Calculated properties

We ran r2SCAN+rVV10 on the reaction Sc(OiPr)2* + F* → Sc vacancy + ScF(OiPr)2(g) at a top Sc atom (originally bonded to 5 F) on ScF3(100) at its fivefold site (1.62 nm² cell) (remark: not checked against measurements; a state may be metastable; includes a rearrangement of the surface; the vacancy's form may be peculiar to r2SCAN+rVV10) and found that its etch product desorption energy is 5.76 eV.
We ran RPBE//r2SCAN+rVV10 on the reaction Cu(C2H5)* → Cu vacancy + Cu(C2H5)(g) at a top Cu atom (originally bonded to 3 Cl) on CuCl(110) (surface unit cell of 1.60 nm²) (remark: not checked against measurements; the whole slab distorted, so it may not be the real surface) and found that its etch product desorption energy is 1.09 eV.
We ran rev-vdW-DF2//r2SCAN+rVV10 on the reaction Hf(OH)* + 3 F* → Hf vacancy + HfF3(OH)(g) at a top Hf atom (originally bonded to 6 F) on HfF$_4$(100) (surface unit cell of 1.52 nm²) (remark: not checked against measurements) and found that its etch product desorption energy is 2.99 eV.
We ran r2SCAN+rVV10 on the reaction Ga(HCOO)3* → Ga vacancy + Ga(HCOO)3(g) at a top Ga atom (originally bonded to 5 F) on a-GaF$_3$ (surface unit cell of 1.39 nm²) (remark: not checked against measurements; one site of one small amorphous model) and found that its etch product desorption energy is 3.02 eV.
We ran HSE06-D3(BJ)//r2SCAN+rVV10 on the reaction Zr(OH)* + 3 F* → Zr vacancy + ZrF3(OH)(g) at a top Zr atom (originally bonded to 6 F) on ZrF$_4$ (β polymorph), (100) surface (surface unit cell of 1.54 nm²) (remark: not checked against measurements) and found that its etch product desorption energy is 3.36 eV.
We ran ωB97M-V//r2SCAN+rVV10 on the reaction Ba(C2H5)* + F* → Ba vacancy + BaF(C2H5)(g) at a top Ba atom (originally bonded to 7 F) on BaF2(111) (1.48 nm² cell) (remark: not checked against measurements) and found that its etch product desorption energy is 5.92 eV.
When the reaction Fe(CH3)* + Cl* → Fe vacancy + FeCl(CH3)(g) at a top Fe atom (originally bonded to 5 Cl) on FeCl$_2$(10$\bar{1}$4) (surface unit cell of 1.50 nm²) is calculated with r2SCAN+rVV10 (remark: not checked against measurements; includes a rearrangement of the surface; the vacancy's form may be peculiar to r2SCAN+rVV10), the etch product desorption energy is 1.97 eV.
We ran RPBE//r2SCAN+rVV10 on the reaction Mg(CNCH3)* + 2 Cl* → Mg vacancy + MgCl2(CNCH3)(g) at a top Mg atom (originally bonded to 5 Cl) on MgCl$_2$(10$\bar{1}$4) (surface unit cell of 1.56 nm²) (remark: not checked against measurements) and found that its etch product desorption energy is 1.62 eV.
We ran ωB97M-V//r2SCAN+rVV10 on the reaction La(PF3)2* + 3 Cl* → La vacancy + LaCl3(PF3)2(g) at a top La atom (originally bonded to 8 Cl) on LaCl3(10-10) (1.96 nm² cell) (remark: not checked against measurements; a state may be metastable) and found that its etch product desorption energy is 4.44 eV.
We ran rev-vdW-DF2//r2SCAN+rVV10 on the reaction Pd(THF)* + 2 Cl* → Pd vacancy + PdCl2(THF)(g) at a top Pd atom (originally bonded to 4 Cl) on α-PdCl$_2$(110) slab (surface unit cell of 1.55 nm²) (remark: not checked against measurements; a state may be metastable) and found that its etch product desorption energy is 3.45 eV.
When the reaction Hf(HCOO)4* → Hf vacancy + Hf(HCOO)4(g) at a top Hf atom (originally bonded to 6 F; already out on the surface, 6.3 Å from its lattice site) on fluorinated m-HfO$_2$($\bar{1}$11) with 18.3 F/nm² (rebuilt surface structure, A$_{cell}$ = 1.31 nm²) is calculated with RPBE//r2SCAN+rVV10 (remark: not checked against measurements; the last uptake includes an O atom's return to its site; the surface has many rebuilt forms, and lower ones may exist; the surface is metastable, as it has a lower form), the etch product desorption energy is 0.77 eV.
When the reaction NiBr2* → Ni vacancy + NiBr2(g) at a top Ni atom (originally bonded to 5 F) on NiF2(110) (1.20 nm² cell) is calculated with ωB97M-V//r2SCAN+rVV10 (remark: not checked against measurements), the etch product desorption energy is 4.72 eV.
We ran rev-vdW-DF2//r2SCAN+rVV10 on the reaction Sn(Me2amd)2* + 2 F* → Sn vacancy + SnF2(Me2amd)2(g) (Me2amd = N,N'-dimethylacetamidinate) at a top Sn atom (originally bonded to 5 O and 1 F) on rutile SnO$_2$(110) fluorinated to a coverage of 9.3 F atoms/nm² (surface unit cell of 1.29 nm²) (remark: not checked against measurements; a state may be metastable; sensitive to the slab's thickness) and found that its etch product desorption energy is 3.58 eV.
We ran ωB97M-V//r2SCAN+rVV10 on the reaction Cd(HCOO)2* → Cd vacancy + Cd(HCOO)2(g) at a top Cd atom (originally bonded to 7 F) on CdF$_2$(111) (surface unit cell of 1.50 nm²) (remark: not checked against measurements; a state may be metastable) and found that its etch product desorption energy is 4.41 eV.
We ran HSE06-D3(BJ)//r2SCAN+rVV10 on the reaction Mn(NMe3)* + 2 Cl* → Mn vacancy + MnCl2(NMe3)(g) at a top Mn atom (originally bonded to 5 Cl) on MnCl2(10-14) (1.58 nm² cell) (remark: not checked against measurements) and found that its etch product desorption energy is 2.96 eV.
We ran HSE06-D3(BJ)//r2SCAN+rVV10 on the reaction Al(CH3COO)* + 2 F* → Al vacancy + AlF2(CH3COO)(g) at a top Al atom (originally bonded to 6 F) on 6-coordinate surface site on α-AlF$_3$(01$\bar{1}$2) (surface unit cell of 1.92 nm²) (remark: not checked against measurements) and found that its etch product desorption energy is 6.02 eV.
When the reaction Co(NH3)2* + 2 Cl* → CoCl2(NH3)2(g) at the added Co atom (originally bonded to 4 Cl) on (10$\bar{1}$4) CoCl$_2$ with one additional CoCl$_2$ unit (surface unit cell of 1.49 nm²) is calculated with rev-vdW-DF2//r2SCAN+rVV10 (remark: not checked against measurements; another spin state is close in energy; its electronic state is in doubt), the etch product desorption energy is 1.57 eV.
When the reaction MgCl2(NMe3)* + 2 H* (on O) → Mg vacancy holding 2 H + MgCl2(NMe3)(g) at a top Mg atom (originally bonded to 5 O) on (100)-oriented MgO with a clean surface (surface unit cell of 1.41 nm²) is calculated with rev-vdW-DF2//r2SCAN+rVV10 (remark: not checked against measurements; a state may be metastable), the etch product desorption energy is 2.42 eV.
When the reaction AlCl3(py)* + 3 H* (on O) → Al vacancy holding 3 H + AlCl3(py)(g) (py = pyridine) at a top Al atom (originally bonded to 3 O) on unmodified α-Al$_2$O$_3$(0001) surface (surface unit cell of 1.37 nm²) is calculated with r2SCAN+rVV10 (remark: not checked against measurements; a state may be metastable), the etch product desorption energy is 2.69 eV.
When the reaction Hf(C2H5)4* → Hf(C2H5)4(g) at the added Hf atom (originally bonded to 6 F) on (100) HfF$_4$ with one additional HfF$_4$ unit (surface unit cell of 1.52 nm²) is calculated with RPBE//r2SCAN+rVV10 (remark: not checked against measurements), the etch product desorption energy is -0.54 eV.
We ran rev-vdW-DF2//r2SCAN+rVV10 on the reaction Sn(acnac)3* + F* → Sn vacancy + SnF(acnac)3(g) (acnac = 4-iminopent-2-en-2-olate) at a top Sn atom (originally bonded to 6 F) on SnF$_4$(001) (surface unit cell of 1.65 nm²) (remark: not checked against measurements; a state may be metastable) and found that its etch product desorption energy is 4.29 eV.
We ran RPBE//r2SCAN+rVV10 on the reaction Zn(acac)2* → Zn vacancy + Zn(acac)2(g) at a top Zn atom (originally bonded to 5 F) on ZnF$_2$(101) (surface unit cell of 1.32 nm²) (remark: not checked against measurements; a state may be metastable) and found that its etch product desorption energy is 0.18 eV.
When the reaction PbH2* → Pb vacancy + PbH2(g) at a top Pb atom (originally bonded to 7 F) on PbF$_2$ (β polymorph), (111) surface (surface unit cell of 1.35 nm²) is calculated with RPBE//r2SCAN+rVV10 (remark: not checked against measurements; a state may be metastable; may include a rearrangement of the surface; the vacancy's form may be peculiar to r2SCAN+rVV10), the etch product desorption energy is 1.26 eV.
We ran ωB97M-V//r2SCAN+rVV10 on the reaction Sr(PMe3)* + 2 F* → Sr vacancy + SrF2(PMe3)(g) at a top Sr atom (originally bonded to 7 F) on SrF$_2$(111) (surface unit cell of 1.29 nm²) (remark: not checked against measurements) and found that its etch product desorption energy is 6.66 eV.
We ran r2SCAN+rVV10 on the reaction La(SCH3)3* → La vacancy + La(SCH3)3(g) at a top La atom (originally bonded to 9 F) on LaF$_3$(0001) (surface unit cell of 1.33 nm²) (remark: not checked against measurements) and found that its etch product desorption energy is 6.86 eV.
We ran HSE06-D3(BJ)//r2SCAN+rVV10 on the reaction Hf(CF3COO)* + 3 Cl* → Hf vacancy + HfCl3(CF3COO)(g) at a top Hf atom (originally bonded to 4 O and 3 Cl) on chlorinated monoclinic HfO$_2$($\bar{1}$11) surface at a Cl coverage of 9.2 nm⁻² (surface unit cell of 1.31 nm²) (remark: not checked against measurements; includes the strain of a crowded layer; may include a rearrangement of the surface) and found that its etch product desorption energy is 2.61 eV.
When the reaction Y(hfac)* + 2 F* → YF2(hfac)(g) at the added Y atom (originally bonded to 6 F) on (010) YF$_3$ with one additional YF$_3$ unit (surface unit cell of 1.66 nm²) is calculated with HSE06-D3(BJ)//r2SCAN+rVV10 (remark: not checked against measurements), the etch product desorption energy is 3.06 eV.
We ran r2SCAN+rVV10 on the reaction Co* + 2 F* → Co vacancy + CoF2(g) at a top Co atom (originally bonded to 5 F) on CoF2(110) (1.25 nm² cell) (remark: not checked against measurements) and found that its etch product desorption energy is 4.46 eV.
When the reaction Cr(HCOO)3* + 3 H* (on O) → Cr vacancy holding 3 H + Cr(HCOO)3(g) at a top Cr atom (originally bonded to 5 O) on (01$\bar{1}$2)-oriented Cr$_2$O$_3$ with a clean surface (surface unit cell of 1.32 nm²) is calculated with rev-vdW-DF2//r2SCAN+rVV10 (remark: not checked against measurements; a state may be metastable; the last uptake includes an O atom's return to its site), the etch product desorption energy is 4.78 eV.
We ran RPBE//r2SCAN+rVV10 on the reaction Ni(hfac)* → Ni(hfac)(g) at the added Ni atom (originally bonded to 3 Ni) on Ni(111) with a single adatom (surface unit cell of 1.30 nm²) (remark: not checked against measurements) and found that its etch product desorption energy is 0.23 eV.
When the reaction GaCl3(PEt3)2* + 3 H* (on O) → Ga vacancy holding 3 H + GaCl3(PEt3)2(g) at a top Ga atom (originally bonded to 3 O) on bare β-Ga2O3(010) (1.37 nm² cell) is calculated with rev-vdW-DF2//r2SCAN+rVV10 (remark: not checked against measurements; a state may be metastable; crowded by its periodic images; the surface is metastable, as it has a lower form), the etch product desorption energy is 2.48 eV.
We ran HSE06-D3(BJ)//r2SCAN+rVV10 on the reaction HfI2* + 2 F* → Hf vacancy + HfF2I2(g) at a top Hf atom (originally bonded to 6 F) on amorphous HfOF2 (1.39 nm² cell) (remark: not checked against measurements; a state may be metastable; one site of one small amorphous model) and found that its etch product desorption energy is 2.56 eV.